Q: What does DFT-r2SCAN give for interstitial Os diffusion in tetragonal Mo₂N (No. 141)?
A: The q_Bader(Os) at the transition state is -0.41 e, the magnetic moment of Os at the transition state is 0 μB, the relaxation volume at the saddle point is 22.2 Å³, the shortest Os–N separation in the transition-state geometry is 2.06 angstrom and the shortest Os–Mo separation in the transition-state geometry is 2.26 angstrom.